DFT results

ZrAl in Cmcm (0.2 at.% excess Al) was studied in RPBE + dilute-defect thermodynamics (remark: the same calculation in r2SCAN missed its lab check on diffusion in compounds), where its effective activation energy for Al vacancy-mediated diffusion along the a axis at 300 °C (formation + migration) equals 4.52 eV, its effective activation energy for Zr vacancy-mediated diffusion along the a axis at 300 °C (formation + migration) equals 3.58 eV, its effective activation energy for diffusion along a via the Al antisite-vacancy pair at 300 °C (formation + migration) equals 3.41 eV, its effective activation energy for diffusion along a via the Zr antisite-vacancy pair at 300 °C (formation + migration) equals 6.30 eV, its effective diffusion activation energy E_a at 300 °C, Al self-interstitial mechanism, a direction, sum of formation and migration energies equals 2.34 eV and its effective diffusion activation energy E_a at 300 °C, Zr self-interstitial mechanism, a direction, sum of formation and migration energies equals 5.11 eV.

NiAl3 in Pnma, no. 62 (0.2 atomic percent excess aluminum) was studied in RPBE + dilute-defect thermodynamics (remark: the same calculation in r2SCAN missed its lab check on diffusion in compounds), where its effective activation energy for diffusion via Al vacancies along the b axis at 300 °C (formation + migration) equals 2.18 eV, its effective activation energy for diffusion via Ni vacancies along the b axis at 300 °C (formation + migration) equals 2.06 eV, its effective activation energy for diffusion via Al interstitials along the b axis at 300 °C (formation + migration) equals 1.95 eV and its effective activation energy for diffusion via Ni interstitials along the b axis at 300 °C (formation + migration) equals 2.80 eV.